r2SCAN meta-GGA run on face-centered cubic Cu finished: electronic DOS in a window of about ±0.4 eV centered on the Fermi energy = 0.295 states/eV per atom, highest zone-center phonon frequency of the computed cell = 254.2 1/cm
DFT-LDA run on intermetallic MnZn3 (space group P4/mmm), +1.6% biaxial strain in the (001) plane finished: electronic DOS in a window of about ±0.4 eV centered on the Fermi energy = 0.460 states/eV per atom, largest local magnetic moment (spin contribution) = 2.670 μ_B; vs expt.: unstrained MnZn3 (α): ordered moment = 2.5 μB (for Mn, neutron diffraction)
DFT-LDA run on spinel CuGa2O4 (space group Fd-3m) (remark: not the ground state; doubtful) finished: electronic DOS in a window of about ±0.4 eV centered on the Fermi energy = 0.501 states/eV per atom
r2SCAN meta-GGA run on Ag2Co2AlGaO6 (space group Pmm2), no spin finished: electronic DOS in a window of about ±0.4 eV centered on the Fermi energy = 0.325 states/eV per atom
GGA-PBEsol run on Mo6C5 (space group C2/m) finished: electronic DOS in a window of about ±0.4 eV centered on the Fermi energy = 0.591 states/eV per atom
GGA-PBEsol run on GeSi5C5Sn (space group Pm), -2% biaxial strain in the (001) plane finished: electronic DOS in a window of about ±0.4 eV centered on the Fermi energy = 0.130 states/eV per atom, total energy per atom referenced to zero strain = 10.06 meV per atom, avg. in-plane stress (+ = tension) = -6.447 GPa
r2SCAN meta-GGA run on PdNi6Cu2Sn3 (space group P-3m1), at 4.5 GPa finished: electronic DOS in a window of about ±0.4 eV centered on the Fermi energy = 0.524 states/eV per atom
DFT-LDA run on molybdenum carbide Mo3C2 (space group Pnma) finished: electronic DOS in a window of about ±0.4 eV centered on the Fermi energy = 0.457 states/eV per atom
r2SCAN+rVV10 run on vanadium nitride VN (space group P6_3mc), on the lattice of MoN finished: electronic DOS in a window of about ±0.4 eV centered on the Fermi energy = 0.533 states/eV per atom
GGA-PBEsol run on Si6Ge5Sn (space group P3m1), +2% uniaxial strain along [0001], other dimensions held finished: electronic DOS in a window of about ±0.4 eV centered on the Fermi energy = 0.088 states/eV per atom, total energy per atom referenced to zero strain = 4.265 meV per atom, σ_uniaxial (tensile > 0) = 3.006 GPa
SCAN run on V2TaMoP4 (space group P-6m2), -3% biaxial strain in the (0001) plane finished: electronic DOS in a window of about ±0.4 eV centered on the Fermi energy = 0.360 states/eV per atom
GGA-PBEsol run on intermetallic FeCd13 (space group C2/m), -1.5% uniaxial strain along [010] finished: electronic DOS in a window of about ±0.4 eV centered on the Fermi energy = 0.398 states/eV per atom, spin polarization near the Fermi level = -26.03 %, largest local magnetic moment (spin contribution) = 2.127 μ_B, σ_uniaxial (tensile > 0) = -0.522 GPa